[PBEsol on HSE06 geometries] monoclinic zirconium oxide in P2₁/c, Nb incorporated on the Zr sublattice paired with an O monovacancy (NbZr–VO), charge 0, spin 1/2, on the O site with 4 Zr at a mean 2.21 Å, about C1 symmetry, nucleus: Zr with 7 O at 2.05 to 2.28 Å, 3.41 Å from the atom with the most spin (remark: hardly checked against measurements for such a metal; the isotropic part is numerically unsure by about 3 MHz; the isotropic part lacks core polarization): ⁹¹Zr isotropic hyperfine coupling constant = -9.06 MHz
[HSE] ordered Hf₀.₅Zr₀.₅O₂ in Pc, La incorporated on the Hf sublattice paired with H in an interstitial position (La(Hf)–Hᵢ), polar orthorhombic phase, Hf and Zr in alternate (001) planes, charge +1, spin 1/2, about C1 symmetry, nucleus: Zr with 7 O at 2.02 to 2.30 Å, 4.01 Å from the atom with the most spin (remark: a lower, rearranged state exists; the isotropic part is numerically unsure by about 3 MHz; the isotropic part lacks core polarization): ⁹¹Zr isotropic hyperfine coupling constant = -14.7 MHz